Simulation summary

Task: estimate the PET-MAD-S 1.6 (machine-learned potential) result for Y4TeSSe4 (Cm, No. 8).
Answer: volume 29.2 Å3/atom

Task: estimate the TASK result for a (100)-oriented film of RuB2 (~10 Å thick, outermost Ru replaced by Ir).
Answer: electron work function 5.04 eV